Relaxed structures from a DFT study of the reaction AlI3* → AlI2* + I* on Al/Sc-terminated Al3Sc(111) precovered with 8.6 Cl per nm²

They can include metastable forms and reference structures, such as a clean host or a free molecule. Learned potentials proposed many of the starting structures, and made any amorphous part.

A slab (Al48Cl10Sc16), relaxed in rev-vdW-DF2 with the first 32 atoms held:
74
Lattice="11.5808 0 0 -5.7904 10.0292 0 0 0 25" pbc="T T F"
Sc 0 0 6
Al 2.895 0 6
Sc 5.79 0 6
Al 8.686 0 6
Al -1.448 2.507 6
Al 1.448 2.507 6
Al 4.343 2.507 6
Al 7.238 2.507 6
Sc -2.895 5.015 6
Al 0 5.015 6
Sc 2.895 5.015 6
Al 5.79 5.015 6
Al -4.343 7.522 6
Al -1.448 7.522 6
Al 1.448 7.522 6
Al 4.343 7.522 6
Al 1.448 0.836 8.364
Al 4.343 0.836 8.364
Al 7.238 0.836 8.364
Al 10.133 0.836 8.364
Sc 0 3.343 8.364
Al 2.895 3.343 8.364
Sc 5.79 3.343 8.364
Al 8.686 3.343 8.364
Al -1.448 5.85 8.364
Al 1.448 5.85 8.364
Al 4.343 5.85 8.364
Al 7.238 5.85 8.364
Sc -2.895 8.358 8.364
Al 0 8.358 8.364
Sc 2.895 8.358 8.364
Al 5.79 8.358 8.364
Al 0.019 1.64 10.689
Al 5.816 1.65 10.744
Al 1.438 4.18 10.734
Al 4.296 4.197 10.655
Al -2.898 6.637 10.734
Sc -0.028 6.717 10.704
Al 2.884 6.653 10.732
Al -4.381 9.2 10.744
Al 4.348 9.214 10.72
Al -1.446 9.26 10.746
Sc 2.882 1.696 10.753
Sc 8.714 1.675 10.793
Al -1.461 4.188 10.776
Al 7.251 4.2 10.775
Sc 5.772 6.679 10.785
Al 1.402 9.198 10.761
Al 4.416 2.613 12.886
Al 0.067 4.998 12.923
Al 7.195 2.5 13.026
Al 1.433 7.507 13.035
Al 4.216 7.483 12.997
Al -4.306 7.59 13.011
Al -1.567 7.565 12.973
Al 2.919 9.945 13.011
Al 2.865 0.021 13.069
Al -1.314 2.572 13.108
Al 5.784 4.922 13.073
Al 1.375 2.477 13.161
Sc 2.866 4.965 13.195
Sc 5.77 10.008 13.197
Sc 5.761 0.02 13.291
Sc -2.879 5.015 13.292
Cl 9.762 0.111 15.047
Cl 3.793 6.466 15.049
Cl -1.694 6.568 15.021
Cl 3.846 0.201 15.106
Cl 6.742 1.682 15.079
Cl -1.946 3.369 15.127
Cl 2.274 3.374 15.132
Cl 6.82 5.149 15.087
Cl 0.949 8.386 15.073
Cl -4.876 8.484 15.054
